Calculated properties

crystal & system & method & remark & log10(R_W(110)/R_Si$_{3}$N$_{4}$) for uptake at 150 °C & log10(R_W(110)/R_Si$_{3}$N$_{4}$) for uptake at 250 °C & log10(R_W(110)/R_Si$_{3}$N$_{4}$) for uptake at 350 °C \\
\hline
pristine W(110) compared with an amorphous Si$_{3}$N$_{4}$ surface carrying 4.3 NH$_{2}$ and 4.3 NH groups per nm² & initial uptake of tetrakis(ethylmethylamido)hafnium after the inhibitor aniline (100 Pa; a full layer wherever it stays), precursor at 10 Pa & transition-state theory on optB88-vdW//r2SCAN+rVV10 (no better than guessing on published processes) & r2SCAN+rVV10 missed its lab check on sticking probabilities; first steps on ideal surfaces, not a film's selectivity; one patch of a glass that a learned potential made; the slab has a lower form; this approach missed its lab check on selectivity; uptake on W(110) is rough & -1.4 & -3.0 & -3.1 \\